DFT results

## the reaction CoCp2(g) + 2 SiH4(g) → CoSi2(s) + 2 CpH(g) + 3 H2(g)
r2SCAN+rVV10//rev-vdW-DF2 results
remark: this method missed its lab check, putting depositions too far uphill
electronic energy of reaction: -1.90 eV
Gibbs free energy change at 200 °C for gaseous reactants and products each at 1 bar: -2.89 eV
Gibbs free energy change at 300 °C for gaseous reactants and products each at 1 bar: -3.11 eV
Gibbs free energy change at 400 °C for gaseous reactants and products each at 1 bar: -3.32 eV